1,1,1,5,5,5-hexafluoro-4-hydroxypent-3-en-2-one on clean Pt(111), coverage 0.94 per nm², intact by vdW-DF2 → shortest bond length between an C atom of the adsorbate and an Pt atom of the surface 2.19 Å